Computed values

Q: What does ωB97X-D3(BJ) give for gaseous AlH(PH3)⁻ (doublet, anion of: hydrido(phosphine)aluminium)?
A: The Al-H distance (center to ligand) is 1.695 Å, the Al-P distance is 2.473 Å and the H-Al-P angle is 80 degrees.

Task: estimate the ωB97X-D3(BJ) result for the SiH(CH3)3 + Al(CH3)3 → Si(CH3)4 + AlH(CH3)2 TS (ligand exchange, gas phase) (singlet PES).
Answer: Al-H distance (forming bond) 1.65 Å and Al-H Mayer bond order (forming bond) 0.45

Q: What does ωB97X-D3(BJ) give for gaseous AlH2(NEtMe2)⁺ (singlet, cation of: (ethyldimethylamine)dihydridoaluminium)?
A: The Al-H distance (center to ligand) is 1.561 Å, the Al-N distance is 1.950 Å, the H-Al-H angle is 137 degrees, the smallest H-Al-N angle is 110 degrees and the largest H-Al-N angle is 113 degrees.

Task: estimate the ωB97X-D3(BJ) result for the initial complex of SiH2I2 with Al(C2H5)3 on the gas-phase ligand-exchange pathway to SiHI2CH2CH3 + AlH(C2H5)2 (2S+1 = 1).
Answer: Al-H distance (bond that the reaction forms) 3.29 Å and Al-H Mayer bond order (bond that the reaction forms) 0.00

Task: estimate the ωB97X-D3(BJ) result for the gas-phase ligand-exchange reaction Al(CH3)3 + BH3 → AlH(CH3)2 + BH2CH3.
Answer: Al-H distance (new bond in the first product) 1.59 Å, Al-H Mayer bond order (new bond in the first product) 0.94, Hirshfeld charge on the Al in the first product 0.55 e, B-C distance (new bond in the second product) 1.56 Å, B-C Mayer bond order (new bond in the second product) 1.16 and Hirshfeld charge on the B in the second product 0.18 e

Task: estimate the ωB97X-D3(BJ) result for the product complex of the gas-phase ligand exchange SiH2I2 + Al(C2H5)3 → SiHI2CH2CH3 + AlH(C2H5)2 (singlet).
Answer: Al-H distance (bond that the reaction forms) 1.61 Å and Al-H Mayer bond order (bond that the reaction forms) 0.91

Q: What does ωB97X-D3(BJ) give for the reactant complex of the gas-phase ligand exchange SiH3N(CH3)2 + Al(C2H5)3 → SiH2(CH2CH3)(N(CH3)2) + AlH(C2H5)2 (2S+1 = 1)?
A: The Al-H distance (bond that the reaction forms) is 3.29 Å and the Al-H Mayer bond order (bond that the reaction forms) is 0.00.

Q: What does PBE0-D3(BJ) give for gaseous [AlHMe2]2?
A: The Al-H distance (centre to ligand) is 1.747 Å, the Al-C distance (centre to ligand) is 1.951 Å, the intrinsic atomic orbital charge on the central Al is 0.96 e, the Bader charge on the central Al is 2.30 e and the distance between the two central atoms is 2.612 Å.